formula & theory & remark & electron injection barrier [eV] & hole injection barrier [eV] \\
\hline
Si(111) contacted by ErSi, with segregated H & r2SCAN with HSE06 band edges & this method failed its lab check; 4f levels left out & 0.46 & 0.66 \\
Ru2Si on ZnTe(001) & r2SCAN with HSE06 band edges & this method failed a lab check: a barrier's change between two contacts on one III–V crystal; this method failed a lab check: a barrier's change between two nitrides or other such compounds on Si or Ge & 1.53 & 0.43 \\